We ran r²SCAN+D4 on AlMo3Si2(NH)2(OH)N6 (Cm) and found that its bulk modulus is 165 GPa.

When SnSi7 (P63mc) is calculated with HSE06, the calculated least direct gap is 0.54 eV and the calculated band gap with spin-orbit coupling is 0.49 eV.

We ran r²SCAN on TaW2 (Cmcm, orthorhombic) and found that its bulk modulus is 280 GPa.

We ran r²SCAN+rVV10 on Ba4PoS3 (C2/m, monoclinic) and found that its density is 4.98 g/cm³, its energy above competing phases is 47 meV/atom and its cohesive energy is 4.82 eV/atom.

When YNiWO6 (Pna21, orthorhombic) is calculated with r²SCAN+U, the calculated band gap is 0.5 eV.

We ran G0W0 with spin-orbit coupling on BaAgTeF (P4/nmm, tetragonal) and found that its calculated band gap is 2.6 eV.

We ran r²SCAN on Pd7PtIn2Al2 (Pm) and found that its energy of formation is -0.7 eV per atom.

When Sr3Cr4P4 (I4/mmm, tetragonal) is calculated with r²SCAN+rVV10, the volume is 22 Å³ per atom.

When CsLaTe4 (P4/nbm, tetragonal) is calculated with r²SCAN+rVV10, the net moment is 0.0 μB per atom.

When AuScO2 (R-3m) is calculated with HSE06 with spin-orbit coupling where it matters, at 300 K, the density-of-states mass of the holes in HSE06 is 2.23 mₑ.

We ran r²SCAN on Nd3Er4Pt3 (P63mc) and found that its shear modulus is 17 GPa and its Young's modulus is 48 GPa.

We ran r²SCAN on Hf9C6Sb2 (C2/m) and found that its shear modulus is 98 GPa and its Young's modulus is 244 GPa.